Calculated properties

Compound & Space group & Theory & Result \\
\hline
YZr2Rh & P4mm & r2SCAN & average QTAIM charge of Y 1.29 e; average QTAIM charge of Zr 0.29 e; average QTAIM charge of Rh -1.87 e \\
monoclinic La$_2$RhGa$_3$ & Cm & r2SCAN & elastic constant C$_{46}$ 12.3 GPa \\